{"formula": "GaN", "case": "nickel at an interstitial site (Ni_i), charge +1, spin 1/2, about Cs symmetry, nucleus: Ga with 4 N at 1.94 to 1.95 Å, 3.92 Å from the atom with the most spin, mean of 2 alike", "xc": "r2SCAN on HSE06 geometries", "⁶⁹Ga quadrupole coupling constant [MHz]": 12.3, "site spin magnetisation (Voronoi-cell integration) [electrons]": 0.010}